trigonal BInN2 (P3m1) by PET-OMAD-S (machine-learned potential) → E_f 0.05 eV/atom
orthorhombic CoGePdSi (Pmn2_1) by PET-OMat-S (machine-learned potential) → E_f -0.37 eV/atom
monoclinic ruthenium cobalt silicide (RuCoSi2) (P2_1) by DFT (PBEsol) → E_f -0.65 eV/atom
monoclinic zirconium titanium platinum silicide (Zr2Ti2Pt3Si5) (C2) by DFT (PBEsol) → E_f -0.62 eV/atom
orthorhombic Cr-Fe-Sn compound Cr3Fe3Sn2 (Amm2) by DFT (PBE) (remark: doubtful: it includes the strain energy of another functional's geometry) → E_f 0.20 eV/atom
trigonal magnesium cadmium zinc sulfide (MgCdZnS3) (P3m1) by DFT (LDA) (remark: doubtful: it includes the strain energy of another functional's geometry) → E_f -0.98 eV/atom
hexagonal Hf-Mo-Ga compound Hf3Mo2Ga3 (P6_3/mcm) by DFT (PBE) (remark: doubtful: it includes the strain energy of another functional's geometry) → E_f -0.37 eV/atom
Hg4S3Te (Cm) by DFT (PBE) → E_f -0.16 eV/atom
orthorhombic tantalum niobium nitride (TaNbN2) (Imm2) by DFT (PBEsol) → E_f -1.37 eV/atom
Ga2PI (P3m1) by PET-MAD-S 1.6 (machine-learned potential) (remark: doubtful: it includes the strain energy of another functional's geometry) → E_f -0.17 eV/atom
monoclinic titanium tin nitride (Ti5SnN6) (C2/m) by DFT (PBE) → E_f -1.17 eV/atom
monoclinic niobium vanadium selenide (NbVSe5) (Cm) by WC → E_f -0.35 eV/atom
Sc2GaAlO6 (Cm) by SevenNet-0 (machine-learned potential) → E_f -2.94 eV/atom
tetragonal BaCaCl2F2 (P4mm) by SevenNet-0 (machine-learned potential) → E_f -3.21 eV/atom
trigonal magnesium cadmium zinc oxide (Mg2CdZnO4) (P3m1), P3m1 site ordering, fraction of unlike pairs = 30% by DFT (PBEsol) → E_f -1.95 eV/atom
orthorhombic Bi2GeSe2Te2 (Imm2) by DFT (LDA) → E_f -0.08 eV/atom
hexagonal PdSb (palladium antimonide) (P6_3/mmc), hexagonal wurtzite as starting point by DFT (r2SCAN) → E_f -0.16 eV/atom
MgZnSSe (P3m1) by optB88-vdW (remark: doubtful: it includes the strain energy of another functional's geometry) → E_f -1.13 eV/atom
HfNbSi2 (R-3m) by DFT (r2SCAN) → E_f -0.42 eV/atom
tetragonal Ag2NaSbTe4 (I-42m) by DFT (r2SCAN) (remark: doubtful: it includes the strain energy of another functional's geometry) → E_f -0.24 eV/atom
hexagonal tantalum tungsten sulfide (TaWS4) (P-6m2) by DFT (LDA) (remark: doubtful: it includes the strain energy of another functional's geometry) → E_f -1.10 eV/atom
monoclinic GePbSi10 (Cm) by DFT (r2SCAN) (remark: doubtful: it includes the strain energy of another functional's geometry) → E_f 0.13 eV/atom
hexagonal titanium chromium nitride (TiCrN2) (P-6m2) by DFT (PBEsol) → E_f -1.18 eV/atom
tetragonal KO6TaTiY (P4mm) by DFT (LDA) (remark: doubtful: it includes the strain energy of another functional's geometry) → E_f -3.39 eV/atom